Calculations on CuAuRb2Se2 (C2/m, #12) (uniaxially strained by -1% along [001]) with r2SCAN+D3(BJ)-ATM+SOC yield an E_strain of 0.480 meV/atom and a tension-positive uniaxial stress of -0.460 GPa. With GFN1-xTB (tight binding), we obtain for ordered Sn0.25Si0.75 (Cmcm, #63) (-2% isotropic strain within the (001) plane) an E_strain of 8.488 meV/atom and a ⟨σ_∥⟩ (tension positive) of -2.904 GPa. Calculations on Mg2ScPd3 (P4/mmm) (-1.5% uniaxial strain along [110]) with rev-vdW-DF2 (remark: doubtful) yield an E_strain of 1.703 meV/atom. Calculations on Z phase (CrTaN) (+1.5% isotropic strain within the (001) plane) with MACE-MPA-0 (machine-learned potential) yield an E_strain of 7.856 meV/atom and a ⟨σ_∥⟩ (tension positive) of 7.302 GPa. Calculations on Y2LuLaO6 (Pm, #6) (uniaxially strained by +0.5% along [100]) with DFT (r2SCAN) yield an E_strain of 0.133 meV/atom and a tension-positive uniaxial stress of 0.609 GPa. Calculations on BaAg2SiS2Te2 (C2) (+1.6% biaxial strain in the (001) plane) with DFT (r2SCAN) yield an E_strain of 1.797 meV/atom and a ⟨σ_∥⟩ (tension positive) of 0.640 GPa. Calculations on strontium carbonate (R3m, #160) (uniaxially strained by -0.75% along [0001]) with SevenNet-0 (machine-learned potential) yield an E_strain of 0.105 meV/atom and a tension-positive uniaxial stress of -0.343 GPa. With DFT (r2SCAN), we obtain for ordered LiCl0.5I0.5 (I-42d, #122) (biaxially strained by +3% in the (001) plane, cell otherwise fixed) an E_strain of 5.879 meV/atom and a ⟨σ_∥⟩ (tension positive) of 1.123 GPa. With SOGGA11, we obtain for AlGaBAs3 (P3m1, #156) (biaxially strained by +3% in the (0001) plane, cell otherwise fixed) an E_strain of 20.01 meV/atom and a ⟨σ_∥⟩ (tension positive) of 5.124 GPa. With r2SCAN+rVV10, we obtain for Hf2ZrSSe5 (P3m1, #156) (uniaxial ε_[11-20] = -1.5%, ε_⊥ = 0) an E_strain of 2.309 meV/atom and a tension-positive uniaxial stress of -2.012 GPa. Calculations on As2SSe2 (R-3m) (-1.5% biaxial strain in the (0001) plane) with rev-vdW-DF2 yield an E_strain of 4.135 meV/atom and a ⟨σ_∥⟩ (tension positive) of -1.975 GPa. Calculations on ZnSiPSb (Cc) (+1.5% biaxial strain in the (001) plane, other dimensions held) with CHGNet 0.3.0 (machine-learned potential) yield an E_strain of 4.097 meV/atom and a ⟨σ_∥⟩ (tension positive) of 1.823 GPa. Calculations on ordered Mg0.4Zn0.6O (I4/mmm, #139) (+3% isotropic strain within the (001) plane) with PET-OMAD-S+D3(BJ) (machine-learned potential) yield an E_strain of 14.14 meV/atom and a ⟨σ_∥⟩ (tension positive) of 7.298 GPa. With DFT (r2SCAN), we obtain for MgCdS2 (R3m) (-0.75% biaxial strain in the (0001) plane) an E_strain of 1.010 meV/atom and a ⟨σ_∥⟩ (tension positive) of -0.792 GPa. With DFT (PBEsol), we obtain for ordered PbSnSeTe0.5S0.5 (Cm, #8) (uniaxially strained by -1.6% along [010]) an E_strain of 1.282 meV/atom and a tension-positive uniaxial stress of -0.923 GPa. Calculations on wurtzite magnesium selenide (+1.2% isotropic strain within the (10-10) plane) with SOGGA11 yield an E_strain of 1.136 meV/atom and a ⟨σ_∥⟩ (tension positive) of 0.621 GPa. Calculations on SnSi7 (R3) (+1.5% biaxial strain in the (0001) plane) with GFN1-xTB (tight binding) yield an E_strain of 4.166 meV/atom and a ⟨σ_∥⟩ (tension positive) of 2.157 GPa. With PET-OMat-S (machine-learned potential), we obtain for NiCuGe3O8 (Cm, #8) (-2.25% isotropic strain within the (100) plane) an E_strain of 13.21 meV/atom and a ⟨σ_∥⟩ (tension positive) of -9.040 GPa. With PET-MAD-S 1.6 (machine-learned potential), we obtain for SnPb4S4Se (R-3m, #166) (+2% isotropic strain within the (0001) plane) an E_strain of 4.687 meV/atom and a ⟨σ_∥⟩ (tension positive) of 1.399 GPa. Calculations on rock-salt BaO (Fm-3m) (+1.6% uniaxial strain along [001]) with DFT (r2SCAN) yield an E_strain of 1.694 meV/atom and a tension-positive uniaxial stress of 1.547 GPa. With DFT (r2SCAN), we obtain for sodium zinc arsenate (I-4, #82) (uniaxially strained by +1% along [100]) an E_strain of 0.144 meV/atom and a tension-positive uniaxial stress of 0.328 GPa. With SevenNet-l3i5 (machine-learned potential), we obtain for GaCoMn2 (F-43m, #216) (biaxially strained by +3.6% in the (001) plane, cell otherwise fixed) an E_strain of 14.78 meV/atom and a ⟨σ_∥⟩ (tension positive) of 5.137 GPa. Calculations on ordered In0.25Ga0.5Al0.25As (Pmm2, #25) (+1.6% isotropic strain within the (001) plane) with DFT (r2SCAN) yield an E_strain of 4.071 meV/atom and a ⟨σ_∥⟩ (tension positive) of 1.657 GPa. With SevenNet-l3i5 (machine-learned potential), we obtain for AgSrO2 (P4/mmm, #123) (uniaxially strained by -0.8% along [001]) an E_strain of 0.373 meV/atom and a tension-positive uniaxial stress of -0.970 GPa. With DFT (r2SCAN), we obtain for HfCu2BaS4 (I222, #23) (uniaxially strained by +1.2% along [100]) an E_strain of 0.716 meV/atom and a tension-positive uniaxial stress of 0.797 GPa. Calculations on Na2TlNbO4 (I-42m) (-2% biaxial strain in the (001) plane) with r2SCAN+D3(BJ) yield an E_strain of 3.103 meV/atom and a ⟨σ_∥⟩ (tension positive) of -1.462 GPa. With mBEEF, we obtain for Al3P2Sb (P3m1) (-1.6% uniaxial strain along [11-20]) an E_strain of 2.291 meV/atom and a tension-positive uniaxial stress of -1.965 GPa. With r2SCAN+D3(BJ), we obtain for TiZr2S2Se4 (C2/m) (+2.25% biaxial strain in the (010) plane, other dimensions held) an E_strain of 6.427 meV/atom and a ⟨σ_∥⟩ (tension positive) of 1.843 GPa. With spline MEAM (force field), we obtain for beta-tungsten (+0.75% isotropic strain within the (001) plane) an E_strain of 3.196 meV/atom and a ⟨σ_∥⟩ (tension positive) of 4.246 GPa. With LAK, we obtain for rhombohedral KNbO3 (R3m) (-1% biaxial strain in the (0001) plane) an E_strain of 2.764 meV/atom and a ⟨σ_∥⟩ (tension positive) of -2.853 GPa. Calculations on ScInS2 (P63/mmc) (-1.5% biaxial strain in the (0001) plane) with DFT (r2SCAN) yield an E_strain of 3.637 meV/atom and a ⟨σ_∥⟩ (tension positive) of -1.767 GPa. Calculations on Cu2SiS3 (Cmc21, #36) (-3% isotropic strain within the (001) plane) with DFT (PBEsol) yield an E_strain of 18.06 meV/atom and a ⟨σ_∥⟩ (tension positive) of -5.762 GPa.